Calculations on a free-standing (011) film of 8 cation layers cut from polar orthorhombic (Pca21) ZrO2 (polar axis c, with 5 H2O taken up on each face per 38 Å² cell) with r²SCAN+rVV10 (remark: not checked against measurements) yield a mean cation Bader charge in cation layer 7 (counted from the polarization's positive face) of 2.68 e and a mean cation Bader charge in cation layer 8 (counted from the polarization's positive face) of 2.70 e.

With r²SCAN+rVV10, we obtain for a free-standing Hf0.5Zr0.5O2 slab (parent phase: monoclinic P21/c, orientation: (010), cation layers: 12) (alternating Hf and Zr planes, bare surfaces) (remark: not checked against measurements) a mean cation Bader charge in cation layer 7 (counted from the face with the higher vacuum level) of 2.66 e, a mean cation Bader charge in cation layer 8 (counted from the face with the higher vacuum level) of 2.66 e, a mean cation Bader charge in cation layer 9 (counted from the face with the higher vacuum level) of 2.66 e, a mean cation Bader charge in cation layer 10 (counted from the face with the higher vacuum level) of 2.66 e, a mean cation Bader charge in cation layer 11 (counted from the face with the higher vacuum level) of 2.65 e and a mean cation Bader charge in cation layer 12 (counted from the face with the higher vacuum level) of 2.62 e.

Calculations on a free-standing (101) slab of polar orthorhombic (Pca21) HfO2 with 8 cation layers (polarization along c, per 36 Å² cell: 4 H2O on each side, 1 H⁺ removed from the positive side and added to the negative side) with r²SCAN+rVV10 (remark: not checked against measurements) yield a mean cation Bader charge in cation layer 7 (counted from the polarization's positive face) of 2.66 e and a mean cation Bader charge in cation layer 8 (counted from the polarization's positive face) of 2.67 e.